Simulation summary

Mn diffusion along the coincidence interface between Ru (0001) and the Ti-terminated (111) face of TiN, near-coincidence 16:13 cell, rotated through 13.9°, TiN layer under 0.3% and 0.3% in-plane strain / GGA-PBEsol (remark: the same calculation in r2SCAN missed its lab check; an idealized interface) / activation energy for migration of the Mn–vacancy pair on Ru sites along [2-1-10]: 2.57 eV / activation energy for migration of the Mn–vacancy pair on Ru sites along [01-10]: 2.57 eV / Em of the Mn interstitial/interstitialcy along [2-1-10]: 1.56 eV / Em of the Mn interstitial/interstitialcy along [01-10]: 1.56 eV